DFT-LDA gives Zn4Se2STe (I-42m) (remark: doubtful: it includes the strain energy of another functional's geometry) an E_mix (ref. Zn4Se3Te and Zn4S3Te, both I-42m) of -3.111 meV/atom.